First-principles data

We ran r2SCAN+rVV10 on amorphous Si<sub>75</sub>H<sub>20</sub>C<sub>5</sub> (2.167 g/cm3) (remark: a learned potential made the glass) and found that its modulus of elasticity is 91.5 GPa, its ⟨CN⟩ is 3.99, its mean nearest-neighbour bond distance is 2.325 Å, its E<sub>form</sub> is 0.208 eV per atom and its hydrostatic pressure is 1.6 GPa. When amorphous Si56Ba34B10 oxynitride with 25% N is calculated with r²SCAN (remark: a learned potential made the glass), the static dielectric constant ε<sub>0</sub> is 9.59. When amorphous GeO<sub>2</sub>–HfO<sub>2</sub> (53 mol% GeO<sub>2</sub>, 47 mol% HfO<sub>2</sub>) is calculated with r²SCAN (remark: a learned potential made the glass), the static dielectric constant ε<sub>0</sub> is 11.6. We ran r2SCAN with HSE06's shift on amorphous (In<sub>2</sub>O<sub>3</sub>)<sub>0.5</sub>(Al<sub>2</sub>O<sub>3</sub>)<sub>0.283</sub>(Ga<sub>2</sub>O<sub>3</sub>)<sub>0.104</sub>(SiO<sub>2</sub>)<sub>0.113</sub> (remark: a learned potential made the glass) and found that its computed Tauc optical gap is 2.93 eV and its real part of the refractive index at 633 nm is 1.924. We ran r2SCAN+rVV10 on amorphous (SiO<sub>2</sub>)<sub>0.798</sub>(BaO)<sub>0.166</sub>(La<sub>2</sub>O<sub>3</sub>)<sub>0.036</sub> (remark: a learned potential made the glass) and found that its gravimetric density is 3.207 g/cm3, its modulus of elasticity is 59.1 GPa, its ⟨CN_cation⟩ is 4.68, its mean nearest-neighbour bond distance is 2.004 Å and its E<sub>form</sub> is -3.10 eV per atom. We ran r2SCAN+rVV10 on amorphous (HfO<sub>2</sub>)<sub>0.784</sub>(Lu<sub>2</sub>O<sub>3</sub>)<sub>0.136</sub>(ZrO<sub>2</sub>)<sub>0.08</sub> (remark: a learned potential made the glass) and found that its gravimetric density is 9.012 g/cm3, its modulus of elasticity is 134 GPa, its ⟨CN_cation⟩ is 6.40, its mean nearest-neighbour bond distance is 2.141 Å and its E<sub>form</sub> is -3.73 eV per atom. When amorphous Ge<sub>29</sub>Se<sub>46</sub>S<sub>25</sub> (at.%) is calculated with r2SCAN+rVV10 (remark: a learned potential made the glass), the gravimetric density is 3.598 g/cm3, the modulus of elasticity is 14.7 GPa, the ⟨CN⟩ is 2.58, the mean nearest-neighbour bond distance is 2.320 Å and the E<sub>form</sub> is -0.201 eV per atom. We ran r²SCAN on amorphous (HfO<sub>2</sub>)<sub>0.947</sub>(Al<sub>2</sub>O<sub>3</sub>)<sub>0.053</sub> (remark: a learned potential made the glass) and found that its static dielectric constant ε<sub>0</sub> is 17.8. When amorphous Ge<sub>35</sub>Te<sub>42.9</sub>Se<sub>22.1</sub> (at.%) is calculated with r2SCAN+D3 (remark: a learned potential made the glass), the E<sub>form</sub> is -0.0275 eV per atom. When amorphous Sn73Ga21Zr6 oxide is calculated with r2SCAN+rVV10 (remark: a learned potential made the glass), the gravimetric density is 6.388 g/cm3, the modulus of elasticity is 137 GPa, the ⟨CN_cation⟩ is 5.74, the mean nearest-neighbour bond distance is 2.045 Å and the E<sub>form</sub> is -1.90 eV per atom. We ran r²SCAN on amorphous Zr<sub>0.85</sub>Hf<sub>0.15</sub>O<sub>1.74</sub>N<sub>0.17</sub> (remark: a learned potential made the glass) and found that its static dielectric constant ε<sub>0</sub> is 23.7. We ran HSE on amorphous Si<sub>0.73</sub>Sc<sub>0.27</sub>O<sub>1.01</sub>N<sub>0.57</sub> (remark: a learned potential made the glass) and found that its computed energy gap including band tails is 4.48 eV. We ran r²SCAN on amorphous (HfO<sub>2</sub>)<sub>0.675</sub>(Al<sub>2</sub>O<sub>3</sub>)<sub>0.192</sub>(Ta<sub>2</sub>O<sub>5</sub>)<sub>0.132</sub> (remark: a learned potential made the glass) and found that its static dielectric constant ε<sub>0</sub> is 14.2. When amorphous (SiO<sub>2</sub>)<sub>0.609</sub>(Al<sub>2</sub>O<sub>3</sub>)<sub>0.245</sub>(P<sub>2</sub>O<sub>5</sub>)<sub>0.079</sub>(ZrO<sub>2</sub>)<sub>0.066</sub> is calculated with r2SCAN with HSE06's shift (remark: a learned potential made the glass), the computed Tauc optical gap is 6.10 eV and the real part of the refractive index at 633 nm is 1.528. When amorphous SiO<sub>1.58</sub>N<sub>0.28</sub> is calculated with r2SCAN+rVV10 (remark: a learned potential made the glass), the gravimetric density is 2.413 g/cm3, the modulus of elasticity is 96.5 GPa, the ⟨CN_cation⟩ is 3.99, the mean nearest-neighbour bond distance is 1.646 Å and the E<sub>form</sub> is -2.60 eV per atom. We ran r2SCAN+rVV10 on amorphous Ge<sub>31</sub>S<sub>69</sub> (at.%) (remark: a learned potential made the glass) and found that its gravimetric density is 2.618 g/cm3, its modulus of elasticity is 14.3 GPa, its ⟨CN⟩ is 2.62, its mean nearest-neighbour bond distance is 2.225 Å and its E<sub>form</sub> is -0.270 eV per atom.